crystal	case	method	remark	E_seg vs. substitutional solute in bulk W (E_seg < 0: segregation favored) [eV]
Cl impurity at the bcc-W Σ11(113)[1-10] STGB	W substitutional site, 1.6 Å off the boundary plane, 1 solute/1.00 nm²	r²SCAN	this method missed its lab check; the solute relaxes over 1 Å off that site	-2.60